Computed values

diamond (C), substitutional Cl dopant, 1 out of 54
functional: SCAN
remark: doubtful
total spin moment ms of the cell: 2.927 μB

MoW₂Se₂Te₄ in P6̄m2, Mo-site Fe, 1 out of 4
functional: rVV10
total spin moment ms of the cell: 1.994 μB
largest local spin magnetic moment μ_spin: 1.971 μB

ordered Sn₀.₃₁₂₅Ge₀.₄₃₇₅Si₀.₂₅ in P3m1, Sn-site In (next to 4 Ge), 1 out of 15
functional: DFT-PBEsol
remark: doubtful
total spin moment ms of the cell: 0.451 μB
largest local spin magnetic moment μ_spin: 0.025 μB

Al₃Ga₃InN₇ in R3m, neutral Ga vacancy defect (site 2 of 3), calculated in a cell of 42 atoms
functional: optB86b-vdW
total spin moment ms of the cell: 3 μB
largest local spin magnetic moment μ_spin: 0.495 μB

Ag₂B₂SSe₃ in C2, Se-site Sb (site 1 of 2), 1 out of 12
functional: DFT-r2SCAN
total spin moment ms of the cell: 1 μB
largest local spin magnetic moment μ_spin: 0.271 μB

MgCd3Te4 in P-43m, Ga substituting for Cd, 1 in 12
functional: DFT-r2SCAN
remark: doubtful
total spin moment ms of the cell: 0.500 μB
largest local spin magnetic moment μ_spin: 0.126 μB

VMnInF₆ in P312, neutral Mn self-interstitial, calculated in a cell of 27 atoms
functional: DFT-r2SCAN
total spin moment ms of the cell: 28 μB
largest local spin magnetic moment μ_spin: 4.504 μB

FeAgF₄ in Cmcm, Fe-site Mn, 1 out of 6
functional: r2SCAN+rVV10
remark: not the ground state
total spin moment ms of the cell: 29 μB
largest local spin magnetic moment μ_spin: 4.149 μB

Al₄GaInP₆ in P3m1, neutral antisite In on the P sublattice (site 5 of 6), calculated in a cell of 36 atoms
functional: DFT-PBEsol
remark: doubtful: the moment doesn't fit the electron count, so bands are partly filled on this k-mesh
total spin moment ms of the cell: 1.749 μB
largest local spin magnetic moment μ_spin: 0.228 μB

PtNiCu2 in I4/mmm, Pd substituting for Ni, 1 in 8
functional: DFT-PBEsol
remark: doubtful: two programs disagree under PBEsol
total spin moment ms of the cell: 0.726 μB

VTe₄ in Cccm, neutral Te vacancy defect, calculated in a cell of 30 atoms
functional: DFT-r2SCAN
remark: doubtful: the moment doesn't fit the electron count, so bands are partly filled on this k-mesh
total spin moment ms of the cell: 6.841 μB
largest local spin magnetic moment μ_spin: 1.656 μB

PbBaF₆ in R3̄m, neutral F vacancy defect, calculated in a cell of 24 atoms
functional: DFT-r2SCAN
total spin moment ms of the cell: 1 μB
largest local spin magnetic moment μ_spin: 0.170 μB

AgLaSeTe in R3̄m, Se-site Bi, 1 out of 8
functional: N12
remark: doubtful: the moment doesn't fit the electron count, so bands are partly filled on this k-mesh
total spin moment ms of the cell: 0.768 μB
largest local spin magnetic moment μ_spin: 0.146 μB

Ba2BiTaO6 in R-3, W substituting for Ba, 1 in 6
functional: DFT-PBEsol
total spin moment ms of the cell: 2 μB
largest local spin magnetic moment μ_spin: 0.887 μB

ilmenite-type CuVO3 in R-3, Pb substituting for V, 1 in 8
functional: DFT (LDA)
total spin moment ms of the cell: 1 μB
largest local spin magnetic moment μ_spin: 0.148 μB

MoW₃Se₄Te₄ in P6̄m2, Mo-site Sb, 1 out of 4
functional: rVV10
remark: doubtful
total spin moment ms of the cell: 0.217 μB
largest local spin magnetic moment μ_spin: 0.057 μB

CrMo₂S₂Se₄ in P3m1
functional: rVV10
remark: doubtful
total spin moment ms of the cell: 0.229 μB
largest local spin magnetic moment μ_spin: 1.502 μB

TaLiF₆ in R3̄, Li-site Pb, 1 out of 4
functional: DFT-PBEsol
total spin moment ms of the cell: 1 μB
largest local spin magnetic moment μ_spin: 0.249 μB

CaSrS₂O₈ in P3̄m1, O-site F (1-fold site), 1 out of 24
functional: MS1
total spin moment ms of the cell: 1 μB
largest local spin magnetic moment μ_spin: 0.286 μB

InGaSSe, Si substituting for Ga in a sheet, 1 in 9
functional: SOGGA
remark: doubtful
total spin moment ms of the cell: 0.500 μB
largest local spin magnetic moment μ_spin: 0.025 μB

ordered BeS₀.₅Se₀.₅ in P4̄m2, S-site As, 25% As-doped
functional: DFT-PBEsol
remark: doubtful
total spin moment ms of the cell: 0.233 μB
largest local spin magnetic moment μ_spin: 0.051 μB

CdMgRb₂F₆ in Fm3̄m, neutral F self-interstitial, calculated in a cell of 30 atoms
functional: r2SCAN+D4
total spin moment ms of the cell: 1 μB
largest local spin magnetic moment μ_spin: 0.477 μB

ordered In₀.₇₅Ga₀.₂₅Se in Pmm2, Ga-site Hg, 1 out of 4
functional: r2SCAN+D3(BJ)
remark: doubtful: the moment doesn't fit the electron count, so bands are partly filled on this k-mesh
total spin moment ms of the cell: 0.556 μB
largest local spin magnetic moment μ_spin: 0.035 μB

PbCs₂Cl₂At₂ in I4/mmm, neutral H in an interstitial position, calculated in a cell of 35 atoms
functional: DFT-r2SCAN
total spin moment ms of the cell: 1 μB

CrRuFeGe in R3m, neutral Cr vacancy, 32-atom cell
functional: rVV10
remark: doubtful: the moment doesn't fit the electron count, so bands are partly filled on this k-mesh
total spin moment ms of the cell: 1.748 μB
largest local spin magnetic moment μ_spin: 1.719 μB

MgV3O4F4 in Pm, neutral V vacancy (next to 6 O), 24-atom cell
functional: DFT-r2SCAN
total spin moment ms of the cell: 5 μB
largest local spin magnetic moment μ_spin: 1.518 μB

stannite-type SnZnAg₂S₄, Sn-site Cr, 1 out of 4
functional: SOGGA
total spin moment ms of the cell: 1.932 μB
largest local spin magnetic moment μ_spin: 1.927 μB

BaZrAs2O8 in C2/m, Sn substituting for As, 1 in 8
functional: DFT (LDA)
total spin moment ms of the cell: 1 μB
largest local spin magnetic moment μ_spin: 0.690 μB

perovskite TiCaO₃ in Pnma, Ca-site Bi, 12.5% Bi-doped
functional: DFT (LDA)
remark: doubtful
total spin moment ms of the cell: 0.000 μB
largest local spin magnetic moment μ_spin: 0.000 μB

cubic perovskite URbO₃, Rb-site Tl, 1 out of 7
functional: DFT-r2SCAN
total spin moment ms of the cell: 7 μB
largest local spin magnetic moment μ_spin: 0.888 μB

Fe3Al2Si3 in P-1, W substituting for Fe (8-fold site), 1 in 12
functional: DFT-r2SCAN
remark: doubtful: the moment doesn't fit the electron count, so bands are partly filled on this k-mesh
total spin moment ms of the cell: 1.853 μB
largest local spin magnetic moment μ_spin: 1.161 μB

2H-WTe2 in P63/mmc, Sn substituting for Te, 1 in 16
functional: r2SCAN+rVV10
remark: doubtful
total spin moment ms of the cell: 0.222 μB
largest local spin magnetic moment μ_spin: 0.032 μB